First-principles data

We ran PBEsol on Ca3Ag2Zn2P4 (P-3m1) and found that its density of states N(E) averaged over approximately EF ± 0.4 eV is 0.103 states/eV per atom.

When Ba2SrLaRuZnO8 (Amm2) is calculated with HSE06 (remark: doubtful: the cell and its end members may not have kept one structure), the energy relative to the composition-weighted average of Sr3LaRuZnO8 and Ba3LaRuZnO8 in their Amm2 forms is 16.00 meV/atom.

When Sc on the Zr site in ZrTiZnGa (I-4m2) (on 1 of 8 sublattice sites) is calculated with PBEsol, the substitution energy E_sub is -0.02 eV.

When the (100) surface of MnFe3Ni (I4mm) (9.7 Å film) is calculated with PBEsol, the work function φ is 4.16 eV.

When YNiP (P63/mmc) is calculated with r2SCAN, the density of states N(E) averaged over approximately EF ± 0.4 eV is 0.441 states/eV per atom.

When ordered Ta1.75Nb0.25C (Pm) is calculated with PET-OMat-S (machine-learned potential), the K0 is 243 GPa.

When SrAuP (I-4m2) is calculated with PBEsol, the atomic volume is 22.6 Å3/atom.

When RhSb3Se6S2 (C2/m) is calculated with r²SCAN+D3(BJ), the crystal density is 5.764 g/cm3, the ⟨dNN⟩ is 2.556 Å, the a-axis lattice constant is 12.76 Å, the b is 7.497 Å, the length of lattice vector c is 7.353 Å and the cell angle beta (conventional cell) is 124.5 degrees.

When InAl2Ga3PAs5 (Cm) is calculated with PBEsol, the heat of formation is -0.34 eV/atom.

When AsSeBr (P21/m) is calculated with PET-OMat-S+D3(BJ) (machine-learned potential), the atomic volume is 26.4 Å3/atom.

We ran PBEsol on O on the F site in K3H2F (I4/mmm) (on 1 of 9 sublattice sites) and found that its net μ_spin per cell is 0.942 μ_B and its largest on-site spin moment is 0.617 μ_B.

We ran r2SCAN on NbCr4Ga (F-43m) and found that its a-axis lattice constant is 6.796 Å.